Simulation summary

CoNi2S4 (Fddd), Fe substituting for Co, 1 in 4 by DFT (PBEsol) (remark: doubtful) => substitutional energy -0.03 eV
zinc blende SiC, Sb$_{\mathrm{Si}}$ defect, 1/16 substitution by DFT (PBE) (remark: doubtful: it includes the strain energy of another functional's geometry) => substitutional energy 4.18 eV
ordered Sn$_{0.375}$Si$_{0.125}$Ge$_{0.5}$ (P$\bar{4}$3m), Sb$_{\mathrm{Sn}}$ defect, 1/12 substitution by TPSS (remark: doubtful: it includes the strain energy of another functional's geometry) => substitutional energy 0.64 eV
In4NP2Sb (P-4m2), Ge substituting for P, 1 in 8 by WC (remark: doubtful: it includes the strain energy of another functional's geometry) => substitutional energy 0.82 eV
Cu$_2$S (I4$_1$/amd), P$_{\mathrm{S}}$ defect, (001)-oriented, in-plane biaxial strain of +0.75%, 1 of 8 sites doped by PET-OMAD-S (machine-learned potential) => substitutional energy 0.78 eV
GeSi3 (P2/m), Al substituting for Si (next to 1 Ge and 3 Si), 1 in 24 by DFT (r2SCAN) => substitutional energy 0.77 eV
Hg2ZnTe3 (Cm), Al substituting for Zn, 1 in 5 by PET-OMAD-S (machine-learned potential) => substitutional energy -0.04 eV
Ti$_8$C$_5$ (R$\bar{3}$m), B$_{\mathrm{C}}$ defect (site 2 of 3), 1/10 substitution by DFT (PBE) => substitutional energy 1.20 eV
ordered TiS$_{0.5}$Se$_{1.5}$ (P3m1), Sc$_{\mathrm{Ti}}$ defect (next to 6 Se), 1/8 substitution by PBE+D3(BJ) => substitutional energy -0.05 eV
In$_3$As$_2$Sb (P1), Mg$_{\mathrm{In}}$ defect (site 4 of 6), 1/12 substitution by DFT (PBEsol) => substitutional energy -0.05 eV
Cs$_2$SiSe$_4$ (P$\bar{1}$), Al$_{\mathrm{Si}}$ defect, 1/4 substitution by PBEsol+D3(BJ) (remark: doubtful: it includes the strain energy of another functional's geometry) => substitutional energy 0.28 eV
cadmoselite (CdSe), As$_{\mathrm{Se}}$ defect, 1/18 substitution by DFT (r2SCAN) (remark: doubtful: it includes the strain energy of another functional's geometry) => substitutional energy 2.29 eV
ordered In$_{0.75}$Al$_{0.25}$N (Pm), Ge$_{\mathrm{Al}}$ defect, 1/4 substitution by DFT (r2SCAN) => substitutional energy 3.07 eV
ordered ZnS$_{0.5}$Se$_{0.5}$ (R3m), Cl$_{\mathrm{S}}$ defect (site 2 of 2), 1/8 substitution by DFT (PBEsol) => substitutional energy 1.52 eV
YIr2Si2 (I4/mmm), Sn substituting for Si, 1 in 10 by PET-OMat-S (machine-learned potential) => substitutional energy 1.99 eV
B2 CaHg, Al$_{\mathrm{Hg}}$ defect, 1/16 substitution by DFT (r2SCAN) => substitutional energy 0.86 eV
ordered PtTe$_{1.75}$S$_{0.25}$ (P3), Se$_{\mathrm{Te}}$ defect (site 2 of 3), 1/21 substitution by rVV10 => substitutional energy 0.11 eV
PdSi (P213), Ge substituting for Si, 1 in 16 by DFT (r2SCAN) => substitutional energy 0.02 eV
Ti$_3$HfCN$_3$ (P4/mmm), F$_{\mathrm{N}}$ defect (next to 6 Ti), 1/12 substitution by DFT (PBE) => substitutional energy -1.55 eV
LiGa$_3$ (Pm$\bar{3}$m), Hf$_{\mathrm{Li}}$ defect, 1/8 substitution by DFT (r2SCAN) => substitutional energy -0.73 eV
ThCr2Si2-type BaRh$_2$As$_2$ (I4/mmm), P$_{\mathrm{As}}$ defect, 1/10 substitution by DFT (r2SCAN) => substitutional energy -0.40 eV
NaSn$_5$ (P$\bar{4}$2$_1$m), In$_{\mathrm{Na}}$ defect, 1/4 substitution by DFT (PBEsol) => substitutional energy 0.80 eV
Au$_2$Bi (Fd$\bar{3}$m), Ge$_{\mathrm{Bi}}$ defect, 1/8 substitution by DFT (PBEsol) => substitutional energy 0.77 eV
Ga2AlAs3 (Imm2), Zn substituting for Ga, 1 in 10 by DFT (r2SCAN) (remark: doubtful: it includes the strain energy of another functional's geometry) => substitutional energy 0.89 eV
Mg3Zn5O8 (P3m1), Ag substituting for Zn (site 5 of 5), 1 in 15 by DFT (PBE) (remark: doubtful: it includes the strain energy of another functional's geometry) => substitutional energy 3.95 eV
Nb4WCN4 (P3m1), P substituting for C, 1 in 4 by r²SCAN+SOC (remark: doubtful: it includes the strain energy of another functional's geometry) => substitutional energy 0.87 eV
α-MoTe$_2$, Sb$_{\mathrm{Te}}$ defect, 1/16 substitution by DFT-LDA (remark: doubtful: it includes the strain energy of another functional's geometry) => substitutional energy 1.12 eV
Al4As3P (P-43m), Pb substituting for Al, 1 in 16 by DFT-LDA (remark: doubtful: it includes the strain energy of another functional's geometry) => substitutional energy 2.24 eV
ordered Ta$_{0.5}$Nb$_{0.5}$C (Pmma), Sn$_{\mathrm{Nb}}$ defect, 1/8 substitution by PET-MAD-S 1.6 (machine-learned potential) => substitutional energy 4.87 eV
Zn2InAl3O8 (P1), N substituting for O (site 1 of 8), 1 in 16 by DFT (PBE) (remark: doubtful: it includes the strain energy of another functional's geometry) => substitutional energy 4.78 eV
L12 Au$_3$Cu, Ni$_{\mathrm{Cu}}$ defect, 1/8 substitution by DFT (PBEsol) => substitutional energy 0.42 eV
TiWAl$_6$ (C2/m), Ge$_{\mathrm{Al}}$ defect (next to 8 Al, 1 Ti and 3 W), 1/18 substitution by PET-OMat-S (machine-learned potential) => substitutional energy 0.75 eV